First-principles data

## orthorhombic Ba₃O₉SnTi₂ (#65), under 5 GPa
PBE results
remark: doubtful
effective mass of electrons: 1.52 m0

## rhombohedral HgK₄P₂ (#166)
PBEsol results
effective mass of electrons: 0.29 m0

## rhombohedral GaInO₃ (#161)
PBEsol results
effective mass of electrons: 0.18 m0

## tetragonal N₈Si₅Zr (#82)
GFN1-xTB (tight binding) results
effective mass of electrons: 4.13 m0

## monoclinic O₄SiSn (#3), ε_[010] = +1.5%, uniaxial
PBE results
effective mass of electrons: 0.52 m0

## rhombohedral MoS₄W (#160), -2.4% (0001) biaxial strain
LDA results
effective mass of electrons: 0.50 m0

## trigonal Al₄SSe₃ (#156)
r2SCAN+D3(BJ) results
effective mass of electrons: 0.49 m0

## monoclinic O₉Pb₃Ti₂Zr (#6)
PBEsol results
remark: doubtful
effective mass of electrons: 0.99 m0

## monoclinic BeCd₂Se₄Zn (#6), +1.5% biaxial strain in (100), no Poisson relaxation
mBJ results
effective mass of electrons: 0.20 m0

## trigonal AlGa₃N₄ (#156), +0.5% (0001) biaxial strain
LDA results
effective mass of electrons: 0.22 m0

## orthorhombic NbO₄Sc (#65), under +1.2% shear between [100] and [001]
PBEsol results
effective mass of electrons: 0.82 m0

## tetragonal CaO₄Zn₃ (#121), ε_[100] = +0.5%, uniaxial
r²SCAN results
effective mass of electrons: 0.28 m0

## hexagonal Cs₅NaSe₃ (#189)
PBE results
effective mass of electrons: 0.31 m0

## orthorhombic Ba₂O₉SrZr₃ (#38)
vdW-DF-cx results
effective mass of electrons: 0.51 m0

## monoclinic HfMg₄O₈Si (#12), uniaxial ε_[010] = +2%, ε⊥ = 0
PBE results
effective mass of electrons: 0.40 m0

## orthorhombic O₆PbSrTi₂ (#25), under +4.5% shear between [001] and [100]
LDA results
remark: doubtful
effective mass of electrons: 0.72 m0

## tetragonal CaO₆SrTi₂ (#99), -3% (001) biaxial strain
PBE results
effective mass of electrons: 0.78 m0

## orthorhombic BaO₆PbSn₂ (#38), -1% (001) biaxial strain
PBEsol results
effective mass of electrons: 0.24 m0

## Mg3Cd2Zn3S8 (Cmm2)
r²SCAN results
effective mass of electrons: 0.22 m0

## tetragonal InNbO₈Si₂ (#119)
PBEsol results
effective mass of electrons: 1.56 m0

## ScIn2GaO6 (R3), +2% biaxial strain in the (0001) plane, other dimensions held
r²SCAN results
effective mass of electrons: 0.27 m0

## tetragonal CsF₂Rb (#123)
PBE results
effective mass of electrons: 0.43 m0

## TiSi5C6 (R3)
rev-vdW-DF2 results
effective mass of electrons: 0.68 m0

## orthorhombic Al₄AsP₂Sb (#25), under 3 GPa
GLLB-SC results
effective mass of electrons: 0.28 m0